Computed values

clean (111) surface of copper, N atom (bonded to 3 Cu of the surface) of adsorbed atomic N, at a coverage of 1.14/nm² / r2SCAN ΔSCF on r2SCAN+rVV10 geometries (remark: not checked against measurements) / core-level N 1s binding-energy shift (relative to N bonded to 3 H in gaseous NH3, after adding the adsorbate-free surface's work function): -5.06 eV / initial-state part of the N 1s shift (relative to N bonded to 3 H in gaseous NH3, after adding the adsorbate-free surface's work function): 1.34 eV / final-state (screening) part of the N 1s shift (relative to N bonded to 3 H in gaseous NH3, after adding the adsorbate-free surface's work function): -6.40 eV
α-cristobalite SiO2(101) with 4.9 single silanols per nm², N atom (in C9H22N3, which has no bond to the surface; bonded to H and 2 C) of reacted N,N'-diisopropyl-N'',N''-dimethylguanidine (turned into C9H22N3 (with H from the slab, with no bond to the surface)), coverage 0.61 per nm² / HSE06 ΔSCF on r2SCAN+rVV10 geometries (remark: not checked against measurements; other products may be lower) / core-level N 1s binding-energy shift (relative to N bonded to H and 2 C in gaseous Hguan): 1.33 eV
beta-Si3N4 (space group P63/m), interstitial H next to interstitial H, charge 0, atom: N with 3 Si at 1.73 to 1.74 Å, 2.5 Å from the defect / HSE06 ΔSCF on r2SCAN geometries (remark: such values missed their lab check) / core-level N 1s binding-energy shift (relative to the same site in the perfect crystal): -0.07 eV / core-level N 1s binding-energy shift (relative to the mean over N's sites in the perfect crystal): 0.03 eV
Si$_{3}$N$_{4}$ on polar-face Al$_{0.25}$Ga$_{0.75}$N, N atom (bonded to 1 H at 1.04 Å, 2 Si at 1.78 to 1.89 Å and 1 Ga at 2.19 Å; 3.2 Å from the defect's centre; 1.5 Å into the amorphous Si3N4 from the interface at the metal face (0001) of Al0.25Ga0.75N) at interstitial H (charge +1; 1.5 Å into the amorphous Si3N4 from the interface at the metal face (0001) of Al0.25Ga0.75N) in a stack / PBEsol ΔSCF on HSE06 geometries (remark: atoms' shifts narrowly missed their lab check; one small model of the interface; includes this model's interface dipole) / core-level N 1s binding-energy shift (relative to the mean line inside the Al0.25Ga0.75N without the defect): 1.58 eV / initial-state part of the N 1s shift (relative to the mean line inside the Al0.25Ga0.75N without the defect): 1.09 eV / final-state (screening) part of the N 1s shift (relative to the mean line inside the Al0.25Ga0.75N without the defect): 0.49 eV